Calculated properties

compound  space group  system  functional  calculated minimum direct energy gap [eV]
Li2PdBr6  P-31m, #162  freestanding sheet, 1 monolayer  HSEsol  2.375